MEAM (force field) run on tetragonal Fe4Co3 (I4/mmm) finished: C44 = 153.8 GPa, VRH Poisson's ratio = 0.322
r2SCAN meta-GGA run on hexagonal TiC (P6_3/mmc), under 2 GPa finished: a-axis length = 3.034 angstrom, c = 5.354 angstrom, mass per unit volume = 4.659 g/cm^3, mean nearest-neighbour (NN) spacing = 2.205 angstrom, minimum first-shell distance around C = 2.205 angstrom, longest C–neighbour distance in the first coordination sphere = 2.205 angstrom; vs expt.: TiC (cubic, Fm-3m) at ambient pressure: density = 4.9 g/cm³; TiC (hexagonal martensite, P63/mmc) at ambient pressure: a = 3.06 Å (deformation-induced martensite)